Simulation summary

We ran r²SCAN+rVV10 on ZnSb2F12 (R-3) and found that its V/N is 12.8 A^3/atom.
We ran r²SCAN on HgZr<sub>2</sub>TiS<sub>6</sub> (mercury zirconium titanium sulfide) (P-3m1, #164) and found that its ρ is 4.43 g/cm3, its energy above the convex hull of competing phases is 27 meV atom⁻¹ and its cohesive energy is 4.92 eV per atom.
When AlHMo<sub>5</sub>Si<sub>9</sub> (C2, #5) (non-spin-polarized) is calculated with r²SCAN, the ρ is 6.14 g/cm3, the cohesive energy is 5.13 eV per atom and the electronic density of states at the Fermi level N(E<sub>F</sub>) is 0.067 per eV per atom.
When AlAsSeZn (R3m, #160) is calculated with r²SCAN, the r2SCAN high-frequency relative permittivity is 7.28.
We ran r²SCAN on Y2Co (I4/mcm) and found that its ρ is 5.40 g/cm3, its energy above the convex hull of competing phases is 85 meV atom⁻¹, its cohesive energy is 4.32 eV per atom and its electronic density of states at the Fermi level N(E<sub>F</sub>) is 0.81 per eV per atom.
When pseudobrookite-type Ga<sub>2</sub>O<sub>5</sub>Ti is calculated with DD-r²SCANH with spin-orbit coupling, the excess of the smallest direct bandgap over the fundamental bandgap at the DD-r2SCANH level is 0.09 eV.
We ran GGA-PBE on the (10-10) surface of PaB2 (P6/mmm) and found that its surface energy is 2.73 J/m².
We ran r²SCAN+rVV10 on aluminum fluoride (211) (Pm-3m, #221) and found that its VBM depth below vacuum is 10.36 eV.
We ran our DFT code (PBEsol) on Si: the Si(001) surface with 3 N and 2 O added, structure fdc84d and found that its E − E<sub>start</sub> is -4.86 eV.
When BaLaY<sub>2</sub>In<sub>4</sub> intermetallic (P4/mmm, #123) is calculated with GGA-PBE, the V/N is 30.5 A^3/atom.
We ran r²SCAN on ScW2B6 (P6/mmm) and found that its V/N is 8.9 A^3/atom.
We ran our DFT code (PBEsol) on SiC: 4H-SiC with 2 N and 1 H added, and 3 C removed, in charge state +1, structure 4f7de7 and found that its E − E<sub>start</sub> is -2.18 eV.
When SrHgCdF<sub>6</sub> (strontium mercury cadmium fluoride) (P3m1, #156) is calculated with r²SCAN, the V/N is 14.4 A^3/atom.
When thallium calcium bromide (Cmcm, #63) is calculated with HSE, the calculated bandgap is 4.52 eV.
We ran VASP (r²SCAN) on 1×10¹³ cm⁻³ Mg-doped GaAs with +0.44% lattice strain (remark: the next with an even envelope) and found that its separation from the next energy level is 15.3 meV.
We ran rev-vdW-DF2 on PdSnF<sub>8</sub> (palladium tin fluoride) (C2/m, #12) and found that its E<sub>f</sub> is -1.80 eV per atom.